Calculated properties

Task: estimate the RPBE on r²SCAN+rVV10 geometries result for a shorted capacitor of polar (Pca21) Hf0.5Zr0.5O2 (001) between Ti-ended TiN(111) electrodes (8 cation planes thick, ordered alloy, rock-salt TiN strained to fit the film, abrupt single-domain model, polarization counted from cubic fluorite, with 1/2 H added for each outermost cation at its top interface, polarized toward the top interface) (remark: not checked against measurements).
Answer: out-of-plane internal field E_int in the film (positive if parallel to the polarization) 2.6 MV/cm